{"formula": "monoclinic BiSnAu2", "sg": "Cm", "xc": "PET-MAD-S 1.6 (machine-learned potential)", "average volume per atom [A^3/atom]": 24.2}
{"formula": "trigonal Mo2W2STe7", "sg": "P3m1", "xc": "r²SCAN+rVV10", "average volume per atom [A^3/atom]": 24.7}